First-principles data

## YGaAl2O6 (R32), +2% biaxial strain in the (0001) plane
GGA-PBE results
lattice constant a: 5.270 Å
lattice constant c: 27.18 Å
density: 4.703 g/cm³
mean distance to the nearest neighbour: 1.972 Å
shortest distance from O to its first shell of neighbours: 1.910 Å
longest distance from O to its first shell of neighbours: 2.434 Å

## trigonal InGa2SbBi2 (P3m1, #156), (0001) in-plane biaxial strain of +1.5%, no out-of-plane cell relaxation
r²SCAN results
mean distance to the nearest neighbour: 2.755 Å
shortest distance from Bi to its first shell of neighbours: 2.766 Å
longest distance from Bi to its first shell of neighbours: 2.938 Å

## rhombohedral ScInO3 (R32, #155), (0001) in-plane biaxial strain of -4.5%, no out-of-plane cell relaxation
PBEsol0 results
calculated smallest direct gap: 5.963 eV

## hexagonal RhCu (P-6m2, #187), under biaxial strain of -2% in the (0001) plane
GGA-PBEsol results
mean Fermi velocity: 2.809 10⁵ m/s
largest spin moment on one atom: 0.000 μB
energy relative to the unstrained cell: 15.17 meV/atom
mean in-plane stress, positive in tension: -10.24 GPa

## t-ZrO2
PW91 results
calculated smallest direct gap: 4.176 eV
experiment: ZrO2 (tetragonal, P42/nmc): smallest direct gap = 5.87 eV (film, nanostructure, 5 nm layers in Al2O3 nanolaminate, Al2O3 absorption subtracted, optical transmission and reflection)

## B1 AlN, under biaxial strain of -2% in the (001) plane
MEAM (force field) results
energy relative to the unstrained cell: 12.41 meV/atom
mean in-plane stress, positive in tension: -12.21 GPa

## cubic Cu2AuAl (Fm-3m, #225)
r²SCAN results
remark: without LO-TO splitting
highest zone-center phonon: 240 cm⁻¹

## rhombohedral MgZnSn2O6 (R3, #146)
GGA-PBEsol results
electron effective mass: 0.22 electron masses

## rhombohedral KLuS2 (R-3m, #166)
GGA-PBEsol results
hole mass (harmonic mean over directions): 0.467 m_e

## Zr2CN (R-3m)
GGA-PBE results
density: 6.868 g/cm³
mean distance to the nearest neighbour: 2.323 Å
lattice constant a: 3.290 Å
lattice constant c: 16.13 Å
mean distance from the Zr site to its 6 nearest neighbours: 2.327 Å

## monoclinic GeSi2O6 (C2, #5), under uniaxial strain of +2.4% in the [001] direction, other dimensions fixed
GGA-PBE results
electron effective mass: 0.55 electron masses

## TaO2, two-dimensional (2D) nanosheet
r²SCAN results
work function: 6.99 eV